AsBeCsO₄ in Pna2₁, (100) surface plane, top layer a half-occupied layer of Cs₂O₂, then BeAs, 2 O, O, O, 2 O, BeAs and Cs₂O₂, from the bulk band edges / DFT-r2SCAN / ionization energy: 5.83 eV
SnTe in Pnma, Te vacancy / DFT-HSE06 (remark: further charges may be stable) / (+2/0) charge transition level above the VBM: 0.31 eV / (+2/0) charge transition level below the CBM: 0.16 eV
NbO₂ in P2₁/c, (010) surface plane, top layer O, then O and Nb / DFT-r2SCAN / γ_surf: 1.19 J/m^2
AlCNb₂ MAX phase in P6₃/mmc, (101̄1) surface plane, top layer C, then Al and, on the other side, top layer Al, then Nb / DFT-r2SCAN / surface energy averaged over both terminations: 2.47 J/m^2 / mean surface stress (f_xx + f_yy)/2 (tension positive): 1.3 N/m
Al₂Ga₂Yb in I4/mmm, (101) surface plane, top layer a half-occupied layer of Yb, then Al / DFT-r2SCAN / out-of-plane displacement of outer ytterbium atoms (positive away from the slab centre): -0.38 Å
GaN, defect pair of Be substituting for Ga and Be substituting for Ga / DFT-HSE06 / total magnetic moment in charge state -1: 1 μ_B / total magnetic moment in charge state -2: 0 μ_B
tetragonal MnO₄V₂ in I4₁/a, (110) surface plane, top layer a half-occupied layer of Mn, then 2 O, from the bulk band edges / r²SCAN+U / E_vac − E_CBM: 2.81 eV
BrCdHO in P6₃mc / r²SCAN+rVV10 / lattice strain on going from bulk to free-standing monolayer: -0.8 % / bulk interlayer spacing: 5.25 Å / shortest distance between atoms in adjacent layers: 2.75 Å
AsCs₃Se₄ in Pnma, (001) surface plane, top layer Se, then 2 Cs / r²SCAN+rVV10 / out-of-plane displacement of outer selenium atoms (positive away from the slab centre): 0.09 Å
SeZn, Tiᵢ diffusion, 1+ charge state, unpaired electrons: 3 / RPA+ on r²SCAN's orbitals (remark: The search reached its limit of time before it had tried every likely hop, so a lower path is likelier than usual; If the spin changes on the way, to 1 unpaired electrons, the barrier in r2SCAN could be as low as 1.28 eV; this method missed its lab check) / migration energy for three-dimensional diffusion: 1.47 eV
Sb2Te5 in C2/m / r²SCAN+rVV10 / distance to the convex hull: 109 meV per atom / atomization energy per atom: 2.57 eV per atom / density: 5.34 g cm⁻³ / formation energy per atom including spin-orbit coupling: 0.023 eV per atom
Ag2SnSe2S in Cmc21, Ag on Sn's site, in the growth that favours it most / r²SCAN+rVV10 with HSE06 band edges / energy of formation for net charge -2 with the electron chemical potential at the VBM: 2.73 eV / energy of formation for net charge -3 with the electron chemical potential at the VBM: 4.25 eV
AlInP₂ in I4̄2d, vanadium substituting for In / r²SCAN with HSE06 band edges / luminescence band width at room temperature for capture of a hole by the defect with charge -1: 0.24 eV
Ag₂SeSnTe₂ in Cmc2₁, Ag vacancy / DFT-HSE06 / acceptor ionization energy (0/−1): 0.08 eV / (0/−1) charge transition level below the CBM: 0.45 eV
Li2ScIO6 in R3, interstitial O / r²SCAN with HSE06 band edges / unpaired electron count at charge +2: 0.00 / unpaired electron count at charge +1: 1 / unpaired electron count at charge 0: 0.00 / unpaired electron count at charge -2: 0.00
Cd₂OSe in I4̄2d, (101) surface plane, top layer a half-occupied layer of Cd, then Se / DFT-r2SCAN / isotropic part of the surface stress tensor (positive for tension): 1.3 N/m
Y3ScO6 in Cmc21, Zr on Y's site, site 8b at 0.2 0.39 0.05, in the growth that favours it most / r²SCAN with HSE06 band edges / ΔH_f (E_F = E_VBM + E_g/2): -1.28 eV
Ag2CdSnS4 in Pc, N on S's site, site 2a at 0.86 0.18 0.5 / r²SCAN+rVV10 with HSE06 band edges / acceptor ionization energy (0/−1): 0.86 eV / (0/−1) charge transition level below the CBM: 0.72 eV
monoclinic HfO₂ in P2₁/c, defect pair of Li in an interstitial position and Al substituting for Hf / DFT-HSE06 (remark: shallow levels aren't counted) / maximum stable charge: 1 e
In₂Li₂Se₆Si in Cc, F substituting for Se, Wyck. 4a, frac. coords. 0.46 0.25 0.3, most defect-favoring growth limit / r²SCAN+rVV10 with HSE06 band edges / energy of formation for net charge +1 with the electron chemical potential at the VBM: -0.34 eV / energy of formation for net charge -1 with the electron chemical potential at the VBM: 3.91 eV
Ta3N5 in Cmcm, interstitial Li / r²SCAN with HSE06 band edges / (+1/0) charge transition level above the VBM: 2.23 eV / donor ionization energy (+1/0): 0.00 eV
CdₓMn₁₋ₓSe (x = 0.25) in P6₃mc, substitutionally disordered alloy / r²SCAN+rVV10 / ΔH_f: -0.85 eV per atom
monazite-type AsLaO₄ in P2₁/c, (011) surface plane, top layer O, then O and LaAs, from the bulk band edges / DFT-r2SCAN / E_vac − E_CBM: 2.48 eV
CaNi₂Si in P6₃/mmc, (101̄1) surface plane, top layer Si, then Ni and, on the other side, top layer Ni, then Ni and Ca / DFT-r2SCAN / surface energy averaged over both terminations: 1.69 J/m^2 / mean surface stress (f_xx + f_yy)/2 (tension positive): 0.8 N/m
4H-MnO₃Sr in P6₃/mmc, (101̄0) surface plane, top layer a half-occupied layer of Sr₂O₂, then 2 O / r²SCAN+U / E_CBM − E_SS (lowest unoccupied surface state): 0.31 eV / isotropic part of the surface stress tensor (positive for tension): 0.1 N/m
alpha-Al₂O₃ in R3̄c, defect pair of Y substituting for Al and Ca substituting for Al / DFT-HSE06 / binding energy of the complex (> 0 is attractive) for Fermi energy at the valence band edge: -0.19 eV / binding energy of the complex (> 0 is attractive) for Fermi energy at mid-gap: 0.07 eV / binding energy of the complex (> 0 is attractive) for Fermi energy at the conduction band edge: 0.07 eV / binding energy of the complex (> 0 is attractive) for neutral pair from neutral constituents: 0.26 eV
As₂Hf₂IrRh in Pm, H in an interstitial position, defect formation energy minimized over growth conditions / r²SCAN with HSE06 band edges / energy of formation for net charge +1 with the electron chemical potential at the VBM: 1.20 eV / energy of formation for net charge 0 with the electron chemical potential at the VBM: 1.76 eV / energy of formation for net charge -1 with the electron chemical potential at the VBM: 2.72 eV
CoP₂ in P2₁/c, Ge substituting for P, 4e site (0.34, 0.63, 0.13) / r²SCAN with HSE06 band edges / acceptor ionization energy (0/−1): 0.01 eV / (0/−1) charge transition level below the CBM: 0.76 eV
AsBBaO₅ in P3₁21, (112̄0) surface plane, top layer a half-occupied layer of O, then BaAs (out of BaBAs), 2 O and 2 B, from the bulk band edges / DFT-r2SCAN / ionization energy: 7.20 eV
C₂₀H₂₈N₈Na₂NiO₆ in P1̄, (012) surface plane, top layer H (out of 3 H), then NH (out of CNH), C (out of C₂NH₂), CH, CNH₂ (out of C₂NH₂), OH, C (out of CNH), C₂O, 2 H (out of 3 H) and Na / r²SCAN+rVV10 / μ_loc (topmost Ni atoms): 1.61 μ_B
perovskite GdO₃V, (100) surface plane, top layer 2 O, then Gd / r²SCAN+U / out-of-plane displacement of outer oxygen atoms (positive away from the slab centre): -0.21 Å
PdSe₃Si in C2/m, (001) surface plane, top layer Se, then Si, from the bulk band edges / r²SCAN+rVV10 / ionization energy: 5.78 eV